First-principles data

formula & space group & method & formation energy [eV/atom] \\
\hline
trigonal Be1 F6 Mg2 & P312, no. 149 & r2SCAN0 & -3.7 \\